Calculated properties

[r2SCAN meta-GGA] BaRh₂IrGa₄ (R3̄m): average imaginary part of the interband relative permittivity (800–2500 nm) = 27